Simulation summary

When the reaction Ta(NMe2)5 → Ta(NMe2)4* + NMe2* (Ta(NMe2)5 = pentakis(dimethylamido)tantalum) at a full inhibitor layer of bis(dimethylamino)dimethylsilane (bound by SiMe2(NMe2)2 → SiC6H17N2* + ½ H2; 1.9 per nm²), less one molecule per cell, on clean (0001) surface of ruthenium (1.57 nm² cell) is calculated with r2SCAN+rVV10 (remark: not checked against measurements; an unconfirmed saddle; the inhibitors move aside, over an unknown barrier), the transition-state energy referenced to the reactants at infinite separation is -0.27 eV, the activation energy from the adsorbed state is 0.99 eV and the change in transition-state energy due to the inhibitor (inhibited − uninhibited, most favorable site on each) is 2.05 eV.

We ran r2SCAN+rVV10 on the reaction N-H* + Ru(tmm)(CO)3 → N-Ru(CO)3(tmm·H)* (Ru(tmm)(CO)3 = tricarbonyl(trimethylenemethane)ruthenium) at a full inhibitor layer of hexafluoroacetylacetone (enol) (bound by Hhfac + NH2* → C5HO2F6* + NH3; 1.7 per nm²) on a-Si₃N₄ with 4.3 NH₂/nm² and 4.3 NH/nm² (1.16 nm² cell) (remark: not checked against measurements; from a constrained structure, not a true saddle; its edge-sharing tetrahedra may be unusually reactive; one patch of a glass that a learned potential made; the slab has a lower form) and found that its transition-state energy referenced to the reactants at infinite separation is 2.29 eV, its activation energy from the adsorbed state is 2.85 eV and its change in transition-state energy due to the inhibitor (inhibited − uninhibited, most favorable site on each) is 1.92 eV.